Formula  Case  Functional  Remark  Result
amorphous SiO2 with 4.1 OH per 100 Å² of surface  reaction O-H* + RuO4 → O-RuO3(OH)* at a full inhibitor layer of pivalic acid (bound by tBuCOOH + OH* → C5H9O2* + H2O; 2.8 per nm²), 1.45 nm² cell, gas at 10 Pa  transition-state theory on optB88-vdW//r2SCAN+rVV10  not checked against measurements; one patch of a glass that a learned potential made; the product can fall back, so it assumes a further step that takes 1 s; the slab has a lower form; with estimated vibrations  log10 of the net rate per site in s⁻¹ at 150 °C, for this reaction in the absence of competing ones -19.4; log10 of the net rate per site in s⁻¹ at 250 °C, for this reaction in the absence of competing ones -18.0; log10 of the net rate per site in s⁻¹ at 350 °C, for this reaction in the absence of competing ones -17.0
a-Si3N4 with 4.3 NH2/nm² and 4.3 NH/nm²  reaction BuCCH → C6H9* + H* (by C-H scission, opening one of the surface's Si-N bonds; BuCCH = 1-hexyne), 1.16 nm² cell, gas at 10 Pa  transition-state theory on r2SCAN+rVV10  this method missed its lab check on sticking probabilities; its edge-sharing tetrahedra may be unusually reactive; one patch of a glass that a learned potential made; the product can fall back, so it assumes a further step that takes 1 s; the slab has a lower form  log10 of the net rate per site in s⁻¹ at 150 °C, for this reaction in the absence of competing ones -11.9; log10 of the net rate per site in s⁻¹ at 250 °C, for this reaction in the absence of competing ones -9.9; log10 of the net rate per site in s⁻¹ at 350 °C, for this reaction in the absence of competing ones -10.0; log10 of the net rate per site in s⁻¹ at 450 °C, for this reaction in the absence of competing ones -10.4
bare W(110) slab  reaction triazole → C2H3N3* (with its ring open; triazole = 1,2,4-triazole), 1.13 nm² cell, gas at 10 Pa  transition-state theory on rev-vdW-DF2//r2SCAN+rVV10  this method missed its lab check on sticking probabilities; with estimated vibrations  log10 of the net rate per site in s⁻¹ at 150 °C, for this reaction in the absence of competing ones 4.5; log10 of the net rate per site in s⁻¹ at 250 °C, for this reaction in the absence of competing ones 4.4; log10 of the net rate per site in s⁻¹ at 350 °C, for this reaction in the absence of competing ones 4.4; log10 of the net rate per site in s⁻¹ at 450 °C, for this reaction in the absence of competing ones 4.4
bare Ru(0001) slab  reaction HfCp(NMe2)3 → C11H22HfN3* + H* (by C-H scission; HfCp(NMe2)3 = (cyclopentadienyl)tris(dimethylamido)hafnium) at a full inhibitor layer of ethanol (bound by EtOH → C2H5O* + ½ H2; 5.7 per nm²), less one molecule per cell,, 1.57 nm² cell, gas at 10 Pa  transition-state theory on r2SCAN+rVV10  not checked against measurements; an unconfirmed saddle; assumes that the H is carried off; the inhibitors move aside, over an unknown barrier; with estimated vibrations  log10 of the net rate per site in s⁻¹ at 150 °C, for this reaction in the absence of competing ones -7.8; log10 of the net rate per site in s⁻¹ at 250 °C, for this reaction in the absence of competing ones -7.7; log10 of the net rate per site in s⁻¹ at 350 °C, for this reaction in the absence of competing ones -7.5
amorphous HfO2 with 6.7 OH per nm²  reaction Hf(NMe2)4 → HfC8H24N4(H)* (in which the surface's O-H bond parts, with what it took from the surface in brackets; Hf(NMe2)4 = tetrakis(dimethylamido)hafnium) at a full inhibitor layer of butylphosphonic acid (bound by BuPO3H2 + OH* → PC4H10O3* + H2O; 3.3 per nm²), less one molecule per cell,, 1.19 nm² cell, gas at 10 Pa  transition-state theory on r2SCAN+rVV10  not checked against measurements; from a constrained structure, not a true saddle; one patch of a glass that a learned potential made; the product can fall back, so it assumes a further step that takes 1 s; with estimated vibrations  log10 of the net rate per site in s⁻¹ at 150 °C, for this reaction in the absence of competing ones -1.8; log10 of the net rate per site in s⁻¹ at 250 °C, for this reaction in the absence of competing ones -5.4; log10 of the net rate per site in s⁻¹ at 350 °C, for this reaction in the absence of competing ones -7.9